When the silicon–indium complex (Siᵢ–In_Si) in Si (charge 0, spin 1/2, about Cs symmetry, nucleus: Si with 3 Si at 2.34 to 2.35 Å and 1 In at 2.59 Å, 2.94 Å from the atom with the most spin) is calculated with HSE06 (remark: probably depends on the cell's size), the integrated spin magnetization in the atom's Voronoi volume is 0.035 electrons, the site-projected net spin of s character (PAW sphere) is 0.004 electrons, the site-projected net spin of p character (PAW sphere) is 0.007 electrons and the d-projected spin magnetization within the atom's PAW sphere is 0.002 electrons.
We ran PBEsol on r2SCAN+rVV10 geometries on a wurtzite Al₀.₆₇Sc₀.₃₃N(0001) film sandwiched between two Mo(110) electrodes under short-circuit boundary conditions (8 cation planes thick, ordered alloy with zigzag chains of the rarer cation, bcc Mo strained to fit the film, abrupt single-domain model, with 2/3 N added for each outermost cation at its top interface, polarized away from the top interface) (remark: not checked against measurements; an electrode reconstructed; includes any change in the interface's reconstruction) and found that its ΔE vs. the stoichiometric interface (ref. N₂, 0 K, uncorrected) is -0.70 eV per N added.